DFT results

| formula | functional | remark | result |
|---|---|---|---|
| bond cleavage in adsorbed Si3H8 yielding SiH3SiHSiH3* + H* on the Mo/Si termination of tetragonal MoSi2(110) | harmonic transition-state theory on optB88-vdW//rev-vdW-DF2 | the same calculation in rev-vdW-DF2 missed its lab check on barriers; an adsorbate has partly split; it probably has a faster way to split | log10 of the rate constant of the forward reaction in s⁻¹ at 200 °C 10.3; log10 of the rate constant of the forward reaction in s⁻¹ at 300 °C 10.8; log10 of the rate constant of the forward reaction in s⁻¹ at 400 °C 11.1; log10 of the reverse rate constant in s⁻¹ at 300 °C, per site at unit coverages 8.7 |
| conversion of surface-bound cyclo[C(O)CH2CH2CCHCH2CH2CH] to cyclo[C(O)CCH2CH2CHCCH2CH2] by O adatoms, with OH* as co-product, on Pt(111) | harmonic transition-state theory on optB88-vdW//rev-vdW-DF2 | the same calculation in rev-vdW-DF2 missed its lab check on barriers | log10 of the forward rate constant in s⁻¹ at 200 °C, per site at unit coverages 3.2; log10 of the forward rate constant in s⁻¹ at 300 °C, per site at unit coverages 4.9; log10 of the forward rate constant in s⁻¹ at 400 °C, per site at unit coverages 6.1; log10 of the reverse rate constant in s⁻¹ at 300 °C, per site at unit coverages 4.6 |
| dissociation of adsorbed CH2CH(CH2)O into adsorbed CH2CH(CH)O and H on Rh(100) | harmonic transition-state theory on r²SCAN+rVV10//rev-vdW-DF2 | the same calculation in rev-vdW-DF2 missed its lab check on barriers | log10 of the rate constant of the forward reaction in s⁻¹ at 200 °C 7.4; log10 of the rate constant of the forward reaction in s⁻¹ at 300 °C 8.4; log10 of the rate constant of the forward reaction in s⁻¹ at 400 °C 9.1; log10 of the reverse rate constant in s⁻¹ at 300 °C, per site at unit coverages 7.5 |
| CHCCH(CH)O(ads) → CHCHO(ads) + CHC(ads) on Ir(100) | harmonic transition-state theory on r²SCAN+rVV10//rev-vdW-DF2 | the same calculation in rev-vdW-DF2 missed its lab check on barriers | log10 of the rate constant of the forward reaction in s⁻¹ at 200 °C 6.0; log10 of the rate constant of the forward reaction in s⁻¹ at 300 °C 7.3; log10 of the rate constant of the forward reaction in s⁻¹ at 400 °C 8.3; log10 of the reverse rate constant in s⁻¹ at 300 °C, per site at unit coverages -1.5 |